Computed values

- 4H-SiC, vanadium replacing Si complexed with a C self-interstitial, 4H polytype, charge 0, spin 1/2, on the quasi-cubic site of Si, about Cs symmetry, nucleus: V with 5 C at 1.87 to 2.04 Å, part of the defect and with the most spin: r2SCAN on HSE06 geometries (remark: transition-metal guests' couplings missed their lab check; the orbital term is left out, and may be large) isotropic hyperfine constant a_iso of vanadium-51 -27.6 MHz, ⁵¹V anisotropic hyperfine coupling constant b (A∥ = A_iso + 2b) -45.7 MHz